Simulation summary

Q: What does ωB97M-V//ωB97X-D3(BJ) give for gas-phase fragmentation of the HfH3(SH)⁻ anion to HfH3⁻ and neutral SH (remark: not checked against measurements; a ground state's spin is unsure)?
A: The ΔE_diss(0 K) is 4.65 eV.

Task: estimate the PBE0-D3(BJ)/SMD//B3LYP-D4 result for the aqueous oxidation of the Ge-H bond of Ge(SiH3)3-H (a cluster model of SiGe) by H2O2 (3 further explicit waters, etchant at 1 mol/L, one-step oxidation) (remark: this method missed its lab check; B3LYP-D4 and ωB97M-V disagree, so the saddle may be misplaced; ωB97M-V's barriers for Ge and SiGe are far above those from measured etch rates).
Answer: overall free-energy barrier ΔG‡ (25 °C, largest climb from the reactants or any earlier minimum) 125.0 kJ/mol and log10 of the pseudo-first-order Eyring rate constant per bond in s⁻¹ at 25 °C and 1 mol/L etchant -9.1

Q: What does CCSD(T)//ωB97X-D3(BJ) give for the gas-phase dissociative electron attachment e⁻ + CHFBrI → CHBrI⁻ + F (remark: not checked against measurements)?
A: The reaction threshold energy from thermochemistry at 0 K is 2.64 eV.

Q: What does optB88-vdW//rev-vdW-DF2 give for the reaction H2O* + I* → HI* + OH* on Si-terminated tetragonal MoSi2(112) (remark: not checked against measurements)?
A: The reaction energy with each species adsorbed separately is 0.30 eV.

Task: estimate the RPBE//rev-vdW-DF2 result for CH3O adsorbed on the Al/Ni-terminated NiAl(110) surface (remark: the same calculation in rev-vdW-DF2 missed its lab check).
Answer: E_f [CH4(g)/H2O(g)/H2(g) reference] 0.98 eV

Q: What does LC-ωPBE-D3(BJ)/SMD//B3LYP-D4 with no outer waters give for the aqueous conversion of [Sn(C6H5N3)(H2O)3]²⁺ (distorted seesaw, singlet, ligand bound by 1 ring N, protonated at ring N) to [Sn(C6H5N3)(H2O)4]²⁺ (square pyramidal, singlet, ligand bound by 1 ring N, protonated at ring N) (balanced by liquid water; ligand, in any protonation state: benzotriazole) (remark: not checked against measurements)?
A: The standard ΔG at 25 °C is 20.0 kJ/mol.

Q: What does ωB97M(2) with measured sublimation enthalpies and rev-vdW-DF2's formation energy of the solid give for the reaction Ti(CH3)Cl3(g) + 4 Si2Cl6(g) + 2 H2(g) → TiSi2(s) + 6 SiCl4(g) + CH4(g) + 3 HCl(g) (remark: the same calculation in ωB97M-V missed its lab check)?
A: The ΔH_298K for the reaction is -0.21 eV.

Task: estimate the r²SCAN result for interstitial O in a stack of monoclinic HfO2(010) between TiN(001) electrodes with 3.7 more O per nm² (2.0 Å from the electrode's outer plane at interface 2, 9.4×10¹³ per cm²) (remark: one site in one model).
Answer: ΔN_Bader of the electrode due to the defect (positive for electrons gained) -0.99, nearest-neighbor distance of the O atom, to Hf 2.03 Å and net Bader charge of the O atom -1.31 e

Q: What does transition-state theory on ωB97M-V//r2SCAN+rVV10 give for the reaction O-H* + Ru(EtCp)2 → O-Ru(EtCp)* + EtCpH (Ru(EtCp)2 = bis(ethylcyclopentadienyl)ruthenium) at a full inhibitor layer of trimethoxy(propyl)silane (bound by Si(nPr)(OMe)3 + H* → SiC5H13O2* + CH4O; 2.5 per nm²), less one molecule per cell, on amorphous HfO2 with 6.7×10¹⁴ OH/cm² (1.19 nm² cell, gas at 10 Pa) (remark: not checked against measurements; a surface atom is drawn up, over an unknown barrier; one patch of a glass that a learned potential made; the separated products may be too high; with estimated vibrations)?
A: The E_a,des of the gaseous product at 250 °C (Arrhenius) is 1.26 eV and the log10 k in s⁻¹ for the product desorption step at 250 °C is 6.5.

Q: What does r2SCAN with semicore states give for an O atom (bonded to 1 In and 2 Ga at 1.83 to 2.23 Å) in amorphous indium gallium oxide with an atomic In:Ga ratio of 1:5 (defect-free, quenched sample 2) (remark: such values missed their lab check; a learned potential made the glass)?
A: The ¹⁷O quadrupolar coupling constant C_Q is 4.70 MHz.

Task: estimate the ωB97M-V//ωB97X-D3(BJ) result for the gas-phase dissociation MoO(OMe)⁻ → MoO⁻ + OCH3 (remark: not checked against measurements; a ground state's spin is unsure).
Answer: ΔE_diss(0 K) 4.32 eV

Task: estimate the LDA result for few-layer MoSe2 (N = 3, stacking order AbA BcB CbC) (sites lettered from the bottom, anions in capitals) (remark: not checked against measurements).
Answer: distance between neighboring atomic planes at the interface of layers 1 and 2 from the bottom 3.044 Å and distance between neighboring atomic planes at the interface of layers 2 and 3 from the bottom 3.047 Å

Q: What does non-spin-polarized r2SCAN+rVV10//rev-vdW-DF2 give for the reaction Ru(CH2C(CH)CH2)* → Ru* + CH2C(CH)CH2* on Ru(10-15) (remark: the same calculation in rev-vdW-DF2 missed its lab check; these minima needn't be the lowest)?
A: The E_a,fwd (from the adjacent pre-TS minimum) is 0.597 eV and the reverse reaction barrier, E_b,rev, from the minimum reached by downhill relaxation from the TS to the product side is 0.062 eV.

Q: What does r2SCAN+rVV10 give for an In atom (bonded to 3 C, and to O of the surface) of intact adsorbed InMe3 on α-quartz SiO2(0001) with 9.7 geminal silanols per nm² (coverage 0.70 per nm²)?
A: The minimum bond distance r_min(In–C) is 2.16 Å, the largest bonded In–C distance is 2.21 Å, the In–O(surf) bond length is 2.42 Å and the z coordinate relative to the highest non-hydrogen atom of the slab without adsorbate is 2.1 Å.

Task: estimate the HSE06 ΔSCF on r2SCAN geometries result for a substitutional vanadium impurity at the Al site in wurtzite AlN [P63mc] (charge +2, atom: Al with 4 N at 1.87 to 1.98 Å, 3.1 Å from the defect) (remark: such values missed their lab check, which had only other elements).
Answer: binding-energy shift of the Al 2p photoemission peak from its position in the defect-free material 1.17 eV

Q: What does ωB97M-V/SMD//B3LYP-D4 with 12 explicit outer waters give for the acid dissociation [Ni(OH)(H2O)5]⁺ ⇌ [Ni(OH)2(H2O)4] + H⁺ in water (remark: this method missed its lab check; the method's mean absolute error on like measurements is 1.6 log units)?
A: The pK_a at 25 °C is 10.7 and the Δ_rG° at 25 °C is 61.2 kJ/mol.

Task: estimate the ωB97M-V//ωB97X-D3(BJ) result for the gas-phase DEA channel Ir(CO)(NO) + e⁻ → Ir(CO) + NO⁻ (remark: not checked against measurements; unsure, as CCSD(T) disagrees).
Answer: reaction threshold energy from thermochemistry at 0 K 1.93 eV

Q: What does r2SCAN+rVV10 give for wurtzite Al0.75Sc0.25N containing 8.33 at.% yttrium relative to total cations ((0001) film at +3% biaxial strain, one quasi-random Al32Sc12Y4N48 cell, uniform polarization reversal through the layered hexagonal structure) (remark: this method missed its lab check; real films switch at far lower fields)?
A: The intrinsic coercive field from the maximum slope of the switching path, forward is 13.6 MV/cm and the intrinsic E_c from the steepest slope of the path (backward) is 12.2 MV/cm.

Q: What does r2SCAN+rVV10 give for H2O on (111)-oriented diamond with a single hydrogen atom bonded to every surface carbon (coverage 1.14 per nm², intact)?
A: The minimum non-bonding H···H separation, adsorbate to surface is 2.05 Å and the largest O-H bond length change upon adsorption is 0.003 Å.

Task: estimate the HSE06 on r2SCAN+rVV10 geometries result for a vacant N site at the (21-30)-oriented 180° domain wall in w-GaN (an IDB* with a kink every 2½ cells, whose step moves those kinks, charge +1, one defect per 87 Å² of wall) (remark: not checked against measurements; uncorrected for its images' field, which can attract the wall).
Answer: E_b to the domain wall (positive if attractive) 0.284 eV and magnitude of ΔE between the domains on either side of the wall 0.000 eV

Q: What does ωB97M-V without VV10//ωB97X-D3(BJ) give for gaseous OsOCl2 (name: dichlorooxoosmium)?
A: The μ_tot is 0.17 D.

Task: estimate the r²SCAN result for substitutional N at the O site in low-density amorphous InGaZnO4 (ρ = 5.24 g/cm³) (at an O site originally bonded to Ga at 1.82 Å, In at 2.15 Å, In at 2.19 Å) (remark: a learned potential made the glass; not checked against measurements, and a related check on crystals missed; the RPA puts such levels lower in energy; one site in one model).
Answer: transition level (1−/1+) below E_c 0.76 eV

Q: What does PBE0-D3(BJ)//ωB97X-D3(BJ) give for gas-phase negative ion formation via e⁻ + LaI3 → LaI2⁻ + I (remark: not checked against measurements)?
A: The reaction threshold energy from thermochemistry at 0 K is 2.43 eV.

Q: What does LAK on r2SCAN geometries give for an O atom (bonded to 1 In, 2 Ga and 1 Zn at 1.91 to 2.31 Å) in In-Ga-Zn oxide (amorphous, 4:2:3 metal atomic ratio) (defect-free, quenched sample 3) (remark: such values missed their lab check; a learned potential made the glass; the sign means little, as η is near 1)?
A: The ¹⁷O quadrupolar coupling constant C_Q is 2.01 MHz.

Q: What does HSE06 on r2SCAN geometries give for an In atom (with a share of the trapped electrons; neighbours O at 2.02, 2.23, 2.50 and 2.57 Å; H at 2.39 Å; nearest metal Zn at 2.46 Å; 1.86 Å from the defect) at an O vacancy holding one H (charge -1; as H on metal; the missing O was bonded to 1 In, 1 Ga and 2 Zn; nearest metals In at 1.9 Å, Ga at 1.9 Å, Zn at 2.4 Å, Zn at 2.4 Å and Zn at 3.4 Å) in In-Ga-Zn oxide (amorphous, 2:1:3 metal atomic ratio) (remark: such values missed their lab check, which had only other elements; a learned potential made the glass; it may ionize in a larger cell; metals trap two of the electrons, and in HSE06 such forms are almost never as stable as charge +1)?
A: The ¹¹⁵In C_Q is -595 MHz and the η (EFG) is 0.46.

Task: estimate the ωB97M-V//ωB97X-D3(BJ) result for gaseous SiMe(SiH3) (name: methyl(silyl)silicon).
Answer: spin degeneracy of the electronic ground state 1

Task: estimate the PBE0-D3(BJ)//ωB97X-D3(BJ) result for the electron-induced loss of a singly charged bromine cation from gas-phase FeBr(CO)3 leaving neutral Fe(CO)3 and 2 free electrons (remark: not checked against measurements; a ground state's spin is unsure).
Answer: reaction threshold energy from thermochemistry at 0 K 14.75 eV

Q: What does ωB97M-V/SMD//B3LYP-D4 give for the second transition state in the aqueous oxidation of the Si-Si bond of SiH2(OH)-Si(SiH3)2GeH3 (a cluster model of SiGe) by peracetic acid (3 further explicit waters, etchant at 1 mol/L, multistep oxidation; at this point: Si-O forms, Si-Si breaks and O-O breaks)?
A: The WBI of the Si–Si bond to the leaving group is 0.74, the IAO net charge q(Si) of the central atom is 1.02 e and the leaving Si atom charge (IAO) is -0.18 e.

Q: What does HISS give for O_i defect in amorphous In-Ga-Zn oxide, cation ratio In:Ga:Zn = 10:1:1 (at a site where it rests at charge 0 as a peroxide ion, with O bonded to In at 2.23 Å, In at 2.25 Å, and O bonded to Zn at 1.97 Å, In at 2.26 Å, In at 2.41 Å, Fermi level at the conduction band minimum, against ½O2) (remark: a learned potential made the glass; not checked against measurements, and a related check on crystals missed; one site in one model)?
A: The energy of formation for charge state 0 is 0.83 eV and the energy of formation for charge state -2 is -0.72 eV.

Task: estimate the HSE06 result for hexagonal H1 Si3 Y5 [P63/mcm] (r2SCAN structure) (remark: a lower, magnetic state may exist).
Answer: average carrier speed at the Fermi level 3.42 ×10⁵ m/s

Task: estimate the PBEsol with a finer k-mesh on r2SCAN+rVV10 geometries result for a short-circuited SrVO3(001)/Hf0.5Zr0.5O2(001)/SrVO3(001) capacitor with a polar Pca2_1 film and SrO-terminated electrodes (8 cation planes thick, ordered alloy, cubic perovskite SrVO3 strained to fit the film, abrupt single-domain model, polarization counted from cubic fluorite) (remark: the same calculation in r2SCAN+rVV10 missed its lab check; the electrode is strained by up to 6.8%; sensitive to spin; includes any change in the interface's bonding).
Answer: ΔΦ_B for electrons (P away from electrode − P toward electrode) -0.37 eV

Q: What does r²SCAN give for the 11 O atoms (those within 4 Å of the defect) at an O vacancy holding one H (charge +1; as H on metal; the missing O was bonded to 2 Ga and 1 Zn; nearest metals Ga at 1.8 Å, Ga at 2.1 Å, Ga at 3.2 Å, Zn at 3.4 Å and Zn at 3.4 Å) in In-Ga-Zn oxide (amorphous, 1:1:2 metal atomic ratio) (remark: not checked against measurements; a learned potential made the glass; includes a lasting rearrangement of the glass; without the cell's charged background, about 0.2 eV higher per unit of positive charge)?
A: The mean initial-state chemical shift in O 1s binding energy with respect to the same sites in the defect-free host is 0.15 eV.